formula; system; functional; highest harmonic frequency [cm^-1]
aqueous [Cd(C4H5O6)(H2O)6]⁺; "capped trigonal prismatic, singlet, ligand bound by 1 carboxyl O, protonated at alcohol O ×2 and carboxyl O; ligand, in any protonation state: L-tartrate"; B3LYP-D4/C-PCM with no outer waters; 3834